Calculated properties

1. WPCl, 2D form, biaxial strain ε$_∥$ = +1%: HSE06@PBE calculated smallest direct gap 1.519 eV
2. ordered CoGe$_{0.25}$Si$_{0.75}$ (space group P2$_1$): PBEsol shortest distance from Ge to its first shell of neighbours 2.357 Å, longest distance from Ge to its first shell of neighbours 2.793 Å
3. huntite-type LaFe$_3$B$_4$O$_{12}$, +1.5% equibiaxial strain in (0001): PBEsol (remark: not the ground state; doubtful: two programs disagree under PBEsol) hole mass (harmonic mean over directions) 2.626 m_e
4. ZrTe$_5$, 2D form, biaxial strain ε$_∥$ = +0.75%: PBE mean distance to the nearest neighbour 2.901 Å, height between the outermost atoms 5.353 Å, shortest distance from Zr to its first shell of neighbours 2.974 Å, longest distance from Zr to its first shell of neighbours 3.008 Å
5. w-BN (space group P6$_3$mc), +2% equibiaxial strain in (0001): PBE energy relative to the unstrained cell 14.69 meV/atom, mean in-plane stress, positive in tension 19.09 GPa
6. ordered CsPbCl$_{1.5}$Br$_{1.5}$ (space group Pmmm), +2.4% [010] uniaxial strain, lateral dimensions fixed: PBEsol mean distance to the nearest neighbour 3.098 Å, shortest distance from Cl to its first shell of neighbours 2.790 Å, longest distance from Cl to its first shell of neighbours 2.795 Å
7. NaMgBO$_3$ (space group C2/c), uniaxial strain ∥ [100]: -0.5%: PBEsol calculated smallest direct gap 3.700 eV
8. ordered Ba$_{0.5}$Sr$_{0.5}$FCl (space group Imma), +1.5% [001] uniaxial strain, lateral dimensions fixed: PBE hole mass (harmonic mean over directions) 1.589 m_e, energy relative to the unstrained cell 0.600 meV/atom, uniaxial stress, positive in tension 0.797 GPa
9. wurtzite CuCl (space group P63mc): PBE+D4 bulk modulus 52 GPa; vs expt.: CuCl (sphalerite, F-43m): bulk modulus = 39.3 GPa
10. ScVAs2Cl2 (space group Pm): PBE (remark: doubtful) hole mass (harmonic mean over directions) 1.476 m_e
11. PdCo$_5$Al$_6$ (space group C2/m): PBEsol formation energy -0.6 eV per atom
12. NaLaHf$_2$O$_6$ (space group I$\bar{4}$2m): PBE calculated smallest direct gap 4.156 eV